{"formula": "Mg2Y3Sc", "sg": "No. 123", "xc": "PET-OMAD-S (machine-learned potential)", "shear modulus (VRH average) [GPa]": 16.54, "Young's modulus (Voigt–Reuss–Hill average) [GPa]": 43.80, "stiffness matrix element C11 [GPa]": 58.42, "stiffness matrix element C12 [GPa]": 26.40, "stiffness matrix element C13 [GPa]": 39.86, "stiffness matrix element C33 [GPa]": 43.52}
{"formula": "PdNi8", "sg": "I4/mmm", "xc": "PET-OMat-S (machine-learned potential)", "shear modulus (VRH average) [GPa]": 85.10, "Young's modulus (Voigt–Reuss–Hill average) [GPa]": 223.2, "stiffness matrix element C11 [GPa]": 330.6, "stiffness matrix element C12 [GPa]": 100.3, "stiffness matrix element C13 [GPa]": 162.3, "stiffness matrix element C33 [GPa]": 265.9}
{"formula": "Cs2Rb2OBr2", "sg": "No. 139", "xc": "optB88-vdW", "shear modulus (VRH average) [GPa]": 7.60, "Young's modulus (Voigt–Reuss–Hill average) [GPa]": 20.24, "stiffness matrix element C11 [GPa]": 41.86, "stiffness matrix element C12 [GPa]": 9.31, "stiffness matrix element C13 [GPa]": 9.75, "stiffness matrix element C33 [GPa]": 38.19}
{"formula": "Rb2LuScS4", "sg": "No. 164", "xc": "PET-MAD-S 1.6 (machine-learned potential)", "shear modulus (VRH average) [GPa]": 28.89, "Young's modulus (Voigt–Reuss–Hill average) [GPa]": 72.56, "stiffness matrix element C11 [GPa]": 90.47, "stiffness matrix element C12 [GPa]": 32.65, "stiffness matrix element C13 [GPa]": 25.55, "stiffness matrix element C33 [GPa]": 97.29}
{"formula": "InSnI2Br", "sg": "No. 8", "xc": "DFT (PBEsol)", "shear modulus (VRH average) [GPa]": 6.03, "Young's modulus (Voigt–Reuss–Hill average) [GPa]": 15.43, "highest zone-center phonon frequency of the computed cell [cm-1]": 151.2, "ΔH_mix relative to InSnI3 (C2/m) and InSnBr3 (C2/m) [meV per atom]": 5.821, "νH": 0.281, "longitudinal sound velocity vl (polycrystalline) [km s⁻¹]": 1.995}
{"formula": "MgMn5SSe5", "sg": "No. 8", "xc": "SevenNet-0 (machine-learned potential)", "remark": "not the ground state", "shear modulus (VRH average) [GPa]": 31.26, "Young's modulus (Voigt–Reuss–Hill average) [GPa]": 80.60, "νH": 0.289, "longitudinal sound velocity vl (polycrystalline) [km s⁻¹]": 4.572, "shear sound speed (polycrystalline) [km s⁻¹]": 2.490, "Debye temperature (elastic) [K]": 305.1}
{"formula": "ScAl3Ir4", "sg": "No. 229", "xc": "PET-OMAD-S (machine-learned potential)", "shear modulus (VRH average) [GPa]": 114.7, "Young's modulus (Voigt–Reuss–Hill average) [GPa]": 292.1, "highest zone-center phonon frequency of the computed cell [cm-1]": 341.9, "ΔH_mix relative to ScIr (Pm-3m) and AlIr (Pm-3m) [meV per atom]": -9.161, "νH": 0.274, "longitudinal sound velocity vl (polycrystalline) [km s⁻¹]": 5.272}
{"formula": "TaTi4C5", "sg": "No. 87", "xc": "PET-OMAD-S (machine-learned potential)", "shear modulus (VRH average) [GPa]": 169.8, "Young's modulus (Voigt–Reuss–Hill average) [GPa]": 417.7, "stiffness matrix element C11 [GPa]": 523.9, "stiffness matrix element C12 [GPa]": 139.1, "stiffness matrix element C13 [GPa]": 108.5, "stiffness matrix element C33 [GPa]": 563.7}